Compound	Space group	System	Theory	Result
LiGe	P-6m2	-	DFT-r2SCAN	net moment 0.0 μB per atom
CsCuCdTe2	I-4m2	-	DFT-r2SCAN	volume 32 Å³ per atom
PaUCo2	P2_13	-	r2SCAN, from the Fermi surface	mean plasma frequency 2.38 eV
KNbNF3	Cc	nonmagnetic calculation	r2SCAN+rVV10	density 3.68 g/cm³; cohesive energy 5.15 eV/atom
monoclinic ScOF	-	-	DFT-HSE06	electronic permittivity 3.26; lowest optical vibration at Γ 91 cm⁻¹; highest vibration at Γ, with the longitudinal shift 738 cm⁻¹
Th3PtCd5	P-62m	-	DFT-r2SCAN	net moment 0.0 μB per atom
AgScS2	R-3m	-	DFT-r2SCAN	electronic permittivity 7.93; lowest optical vibration 41 cm⁻¹; highest vibration at Γ, with the longitudinal shift 360 cm⁻¹; frequency of Ag in step with its own copies 52 cm⁻¹
Rb3TaO4	I-42m	-	DFT-r2SCAN	electronic permittivity 2.55; lowest optical vibration at Γ -37 cm⁻¹; highest vibration at Γ, with the longitudinal shift 828 cm⁻¹